Computed values

Crystal & Symmetry & Functional & Shear modulus [GPa] & Young modulus [GPa] & Poisson ratio (ν) & Mass density [g/cm³] & K [GPa] & A$_U$ \\
\hline
FeO$_4$SnZn & P4$_1$22, #91 & r²SCAN+U & 60.8 & 162 & 0.33 & 6.14 & 161 & 0.27 \\